Within PBEsol, a slab model of the (001) surface of Bi4Sc5Se (about 15 Å thick, orientation given in the ordered crystal's axes, with arsenic in place of the outermost bismuth) is found to have a density of states within about 0.2 eV of the Fermi energy of 0.319 states/eV per atom.